As measured, InSe (layered) has a band gap of 1.29 eV (indirect). Calculations on InSe (space group P-1) with HSE06+D3(BJ) yield a calculated bandgap of 1.39 eV.